DFT results

Formula & Symmetry & Method & Result \\
\hline
Mg4Pt2Ga3 & C2/m & DFT-r2SCAN & ⟨V_Bader⟩(Mg) 6.4 Å³; ⟨V_Bader⟩(Pt) 32.0 Å³; ⟨V_Bader⟩(Ga) 23.4 Å³ \\
ScNi6Cu6 & Immm, No. 71 & DFT-r2SCAN & ⟨V_Bader⟩(Sc) 10.8 Å³; ⟨V_Bader⟩(Ni) 11.9 Å³; ⟨V_Bader⟩(Cu) 12.1 Å³ \\
Li3Tl3CaI8 & R-3m & r²SCAN+rVV10 & ⟨V_Bader⟩(Li) 4.3 Å³; ⟨V_Bader⟩(Tl) 33.1 Å³; ⟨V_Bader⟩(Ca) 14.6 Å³; ⟨V_Bader⟩(I) 50.3 Å³ \\
Mn3GeN & I4/mcm, No. 140 & DFT-r2SCAN & ⟨V_Bader⟩(Mn) 10.9 Å³; ⟨V_Bader⟩(Ge) 19.9 Å³; ⟨V_Bader⟩(N) 10.0 Å³ \\
YRhSn & P-62m, No. 189 & DFT-r2SCAN & ⟨V_Bader⟩(Y) 15.2 Å³; ⟨V_Bader⟩(Rh) 24.0 Å³; ⟨V_Bader⟩(Sn) 23.6 Å³ \\
Tl6TeO6 & R-3 & DFT-r2SCAN & ⟨V_Bader⟩(Tl) 27.3 Å³; ⟨V_Bader⟩(Te) 8.8 Å³; ⟨V_Bader⟩(O) 13.4 Å³ \\
Ca6Pd5Zn & Immm, No. 71 & DFT-r2SCAN & ⟨V_Bader⟩(Ca) 13.8 Å³; ⟨V_Bader⟩(Pd) 30.8 Å³; ⟨V_Bader⟩(Zn) 27.0 Å³ \\
CaCu5 & R32, No. 155 & DFT-r2SCAN & ⟨V_Bader⟩(Ca) 11.4 Å³; ⟨V_Bader⟩(Cu) 14.7 Å³ \\
C40 VSi2 & - & DFT-r2SCAN & ⟨V_Bader⟩(V) 9.6 Å³; ⟨V_Bader⟩(Si) 13.9 Å³ \\
Co3Si7 & Im-3m, No. 229 & DFT-r2SCAN & ⟨V_Bader⟩(Co) 12.8 Å³; ⟨V_Bader⟩(Si) 12.2 Å³ \\
ZrSnF6 & P2/c, No. 13 & r²SCAN+rVV10 & ⟨V_Bader⟩(Zr) 9.4 Å³; ⟨V_Bader⟩(Sn) 19.2 Å³; ⟨V_Bader⟩(F) 13.1 Å³ \\
RbLiSb2Se4 & Cmcm, No. 63 & r²SCAN+rVV10 & ⟨V_Bader⟩(Rb) 27.1 Å³; ⟨V_Bader⟩(Li) 3.5 Å³; ⟨V_Bader⟩(Sb) 22.9 Å³; ⟨V_Bader⟩(Se) 34.7 Å³ \\
NaLaRu2O8 & P1, No. 1 & DFT-r2SCAN & ⟨V_Bader⟩(Na) 8.5 Å³; ⟨V_Bader⟩(La) 17.9 Å³; ⟨V_Bader⟩(Ru) 10.7 Å³; ⟨V_Bader⟩(O) 14.0 Å³ \\
CsHo3Te5 & Pnma & r²SCAN+rVV10 & ⟨V_Bader⟩(Cs) 40.8 Å³; ⟨V_Bader⟩(Ho) 17.3 Å³; ⟨V_Bader⟩(Te) 46.7 Å³ \\
SrPa2N4 & Cmcm, No. 63 & DFT-r2SCAN & ⟨V_Bader⟩(Sr) 17.3 Å³; ⟨V_Bader⟩(Pa) 17.0 Å³; ⟨V_Bader⟩(N) 15.6 Å³ \\
GdPaTe4 & Imm2, No. 44 & r²SCAN+rVV10 & ⟨V_Bader⟩(Gd) 18.4 Å³; ⟨V_Bader⟩(Pa) 22.4 Å³; ⟨V_Bader⟩(Te) 35.4 Å³ \\
BaPbAl4O8 & Imm2 & DFT-r2SCAN & ⟨V_Bader⟩(Ba) 25.7 Å³; ⟨V_Bader⟩(Pb) 20.7 Å³; ⟨V_Bader⟩(Al) 3.5 Å³; ⟨V_Bader⟩(O) 17.0 Å³ \\
Y2Au2Al & P4/mbm & DFT-r2SCAN & ⟨V_Bader⟩(Y) 15.4 Å³; ⟨V_Bader⟩(Au) 29.6 Å³; ⟨V_Bader⟩(Al) 22.7 Å³ \\
Na5NpO4 & C2/m, No. 12 & r²SCAN+U & ⟨V_Bader⟩(Na) 12.5 Å³; ⟨V_Bader⟩(Np) 17.0 Å³; ⟨V_Bader⟩(O) 19.4 Å³ \\
C8H8N4O2S & Cc & r²SCAN+rVV10 & ⟨V_Bader⟩(C) 10.4 Å³; ⟨V_Bader⟩(H) 5.4 Å³; ⟨V_Bader⟩(O) 16.8 Å³; ⟨V_Bader⟩(N) 14.7 Å³; ⟨V_Bader⟩(S) 6.8 Å³ \\
Y6ZnAl5 & Cmmm, No. 65 & DFT-r2SCAN & ⟨V_Bader⟩(Y) 17.7 Å³; ⟨V_Bader⟩(Zn) 25.4 Å³; ⟨V_Bader⟩(Al) 29.6 Å³ \\
PdCuIn4 & P4/mmm, No. 123 & DFT-r2SCAN & ⟨V_Bader⟩(Pd) 21.9 Å³; ⟨V_Bader⟩(Cu) 17.0 Å³; ⟨V_Bader⟩(In) 22.2 Å³ \\
Hf2Fe3Si & P63/mmc, No. 194 & DFT-r2SCAN & ⟨V_Bader⟩(Hf) 13.7 Å³; ⟨V_Bader⟩(Fe) 13.8 Å³; ⟨V_Bader⟩(Si) 16.2 Å³ \\
CaMg2Ag & P4/nmm & DFT-r2SCAN & ⟨V_Bader⟩(Ca) 16.1 Å³; ⟨V_Bader⟩(Mg) 19.0 Å³; ⟨V_Bader⟩(Ag) 46.3 Å³ \\
CaNi2O3(O2) & Pmmn, No. 59 & r²SCAN+U & ⟨V_Bader⟩(Ca) 12.4 Å³; ⟨V_Bader⟩(Ni) 9.1 Å³; ⟨V_Bader⟩(O) 13.9 Å³ \\
BaNiSi & P213 & DFT-r2SCAN & ⟨V_Bader⟩(Ba) 26.2 Å³; ⟨V_Bader⟩(Ni) 18.9 Å³; ⟨V_Bader⟩(Si) 22.6 Å³ \\
La5RuSn2 & Pbam, No. 55 & DFT-r2SCAN & ⟨V_Bader⟩(La) 27.0 Å³; ⟨V_Bader⟩(Ru) 34.4 Å³; ⟨V_Bader⟩(Sn) 43.0 Å³ \\
Tl2Pu2Br7 & Cmmm, No. 65 & r²SCAN+U & ⟨V_Bader⟩(Tl) 35.2 Å³; ⟨V_Bader⟩(Pu) 23.4 Å³; ⟨V_Bader⟩(Br) 38.2 Å³ \\
NaYGeO4 & Pnma, No. 62 & DFT-r2SCAN & ⟨V_Bader⟩(Na) 8.3 Å³; ⟨V_Bader⟩(Y) 12.9 Å³; ⟨V_Bader⟩(Ge) 8.0 Å³; ⟨V_Bader⟩(O) 16.9 Å³ \\
LaMg6Zn6 & Immm, No. 71 & DFT-r2SCAN & ⟨V_Bader⟩(La) 26.1 Å³; ⟨V_Bader⟩(Mg) 8.1 Å³; ⟨V_Bader⟩(Zn) 27.2 Å³ \\
BaLaNpO6 & P-31c, No. 163 & DFT-r2SCAN & ⟨V_Bader⟩(Ba) 26.8 Å³; ⟨V_Bader⟩(La) 20.4 Å³; ⟨V_Bader⟩(Np) 13.5 Å³; ⟨V_Bader⟩(O) 17.5 Å³ \\
Ti3Co2Rh & P4/mmm & DFT-r2SCAN & ⟨V_Bader⟩(Ti) 9.8 Å³; ⟨V_Bader⟩(Co) 16.8 Å³; ⟨V_Bader⟩(Rh) 20.0 Å³ \\